Simulation summary

crystal	case	theory	remark	result
free-standing (110) slab of monoclinic (P21/c) HfO2 with 4 cation layers	without adsorbed species	one-shot HSE06 on r²SCAN+rVV10 orbitals and geometries	not checked against measurements	surface energy (mean of both faces) 1.4 J/m2; energy relative to the bulk monoclinic (P21/c) phase 855.0 meV per cation
free-standing (011) slab of monoclinic (P21/c) ZrO2 with 8 cation layers	HF adsorbed on both faces, 3 per 38 Å² on each	one-shot HSE06 on r²SCAN+rVV10 orbitals and geometries	not checked against measurements	surface energy (mean of both faces, relative to the crystal and free HF at 0 K) -0.9 J/m2; energy relative to the bulk monoclinic (P21/c) phase and free HF at 0 K -257.4 meV per cation; energy change from the bare film (per HF taken up, negative if favorable) -1.859 eV